Simulation summary

Compound & Case & Method & Average distance from each atom to its closest neighbor [Å] & d_min(P–first shell) [Å] & Maximum distance from P to its first-shell neighbors [Å] \\
\hline
B3 AlP & +1.6% biaxial (110) strain at constant perpendicular cell length & PBEsol & 2.389 & 2.389 & 2.400 \\